According to DFT (r2SCAN), B$_{2}$ScW (space group P2/c) has a scandium electric field gradient (V$_{zz}$) of 2.53 ×10²¹ V/m², a η of the EFG at Sc of 0.34, a magnitude of C$_{Q}$(Sc) of 13.4 MHz, a highest-frequency Sc NQR line of 2.84 MHz, a tungsten electric field gradient (V$_{zz}$) of -8.25 ×10²¹ V/m² and a η of the EFG at W of 0.56.